Computed values

## NiFeMn(1 1 0) surface in Pmmm, orthorhombic, 4.0-Å-thick slab
DFT (PBEsol) results
remark: doubtful
density of states within about 0.2 eV of the Fermi level: 1.293 states/eV per atom
spin polarisation near the Fermi level: -13.70 %
largest spin moment on one atom: 3.016 μB

## MnFe2Co in P3m1, (11-20) surface, 4.9 Å film
DFT (PBE) results
remark: doubtful: the cells may differ in a second way, such as a distortion that only some of them made, so their differences needn't come from the stated change
density of states within about 0.2 eV of the Fermi level: 1.973 states/eV per atom

## Ti3TaSi4 in Pmmm, orthorhombic, Hf_Ti center (site 2 of 3), 16.7% Hf doping
DFT (PBEsol) results
density of states within about 0.4 eV of the Fermi level: 0.571 states/eV per atom

## Ge2BiSbTe4Se in Cm, monoclinic
DFT (PBE) results
volume: 32 Å³/atom

## InGaSSe in R3m
DFT-LDA results
mean electron effective mass: 0.09 m_e

## Zn3MgO4 in Pmm2, orthorhombic, neutral V_Zn center (site 2 of 2), simulation box of 32 atoms
DFT (r2SCAN) results
net spin moment of the cell: 2 μB
largest spin moment on one atom: 0.283 μB

## Na4MgCdCl8 in P2/m
DFT (PBEsol) results
longitudinal speed of sound in a polycrystal: 4.088 km/s
transverse speed of sound in a polycrystal: 2.151 km/s
elastic Debye temperature: 253.5 K

## Al4ZnCdO8 in F-43m, cubic, neutral V_O center (next to 3 Al and 1 Zn), 28-atom supercell, elemental reference states
revTPSS results
remark: doubtful: it includes the strain energy of another functional's geometry
formation energy: 5.8 eV

## BiSb3Se2Te4 in Cm, monoclinic
HSE06@PBE results
calculated band gap: 0.9 eV

## 3R-MoSSe in R3m, Sb substituting for Se, 14.3% Sb
PBE+D3(BJ) results
lattice constant a: 3.241 Å
lattice constant c: 18.23 Å
mean distance from the doped site to its 3 nearest neighbours: 2.740 Å
change in volume per atom: 0.223 %

## ZrHfSe4 in C2/m, monoclinic, freestanding sheet, number of layers: 2
HSE06@PBE results
electron affinity: 4.8 eV

## GaW4S8(0 0 1) surface in F-43m, cubic, 4.9-Å-thick slab
DFT (PBE) results
surface energy: 0.4 J/m2

## GeSi2N4 in Cc, monoclinic, C_N center (site 4 of 4), 1 of 16 replaced
DFT (r2SCAN) results
calculated gap between filled and empty levels: 1.630 eV

## Fe(0 0 1) surface in Fm-3m, cubic, 3.4-Å-thick slab
DFT (PBEsol) results
remark: doubtful
calculated band gap: 0.0 eV
measured: bulk Fe (phase not stated): band gap 0 eV (a metal, no gap)

## Cr2CdS4 in I41/amd, tetragonal, Cu_Cd center, 1 of 4 replaced
DFT-LDA results
remark: doubtful: the moment doesn't fit the electron count, so bands are partly filled on this k-mesh
net spin moment of the cell: 22.89 μB
largest spin moment on one atom: 2.600 μB

## ZnMg3O4(11-20) surface in R-3m, rhombohedral, 6.0-Å-thick slab
HSE06+D3(BJ)-ATM results
calculated smallest direct gap: 2.895 eV